{"formula": "ordered SrYCuSe₀.₅S₀.₅Te₂", "sg": "Amm2, no. 38", "xc": "PET-OMat-S+D3(BJ) (machine-learned potential)", "volume [Å³/atom]": 25.8}